Simulation summary

Rb4MoS4 (P-43m), +1.2% shear strain between [110] and [001]; r2SCAN meta-GGA; magnetic moment 0.22 μB per atom
uranium copper phosphide (UCu₂P₂) (P-3m1), biaxially strained by +2.25% in the (10-10) plane, cell otherwise fixed; r2SCAN meta-GGA; magnetic moment 0.40 μB per atom
KU2Te6 (Immm); r2SCAN meta-GGA; magnetic moment 0.50 μB per atom
Co₄AgTi₅ intermetallic (P4/mmm); GGA-PBEsol (remark: doubtful); magnetic moment 0.32 μB per atom
Fe₃Co₄Mn₃ intermetallic (P3m1); optB86b-vdW; magnetic moment 2.38 μB per atom
copper sulfate (CuSO₄) (I-4); r²SCAN+SOC (remark: doubtful: the cells may be in different spin or electronic states, so their differences needn't come from the stated change); magnetic moment 0.17 μB per atom
Ru5CoPd3Pt (Pmm2); r2SCAN meta-GGA (remark: doubtful); magnetic moment 0.33 μB per atom
cobalt platinum germanide (CoPt₄Ge₃) (I4/mmm), fixed CoPt₄Cu₃ cell; GGA-PBEsol; magnetic moment 0.00 μB per atom